First-principles data

| Crystal | Symmetry | Theory | m_h* (harmonic average over directions) [m₀] | Maximum zone-centre phonon frequency ω_max of the modelled cell [1/cm] | Energy of mixing ΔE_mix (reference states: AsSeCl and AsSCl, both in space group P3m1) [meV atom⁻¹] |
|---|---|---|---|---|---|
| As₃SeS₂Cl₃ | R3 | HSE06+D3(BJ) | 0.901 | 346.9 | 0.525 |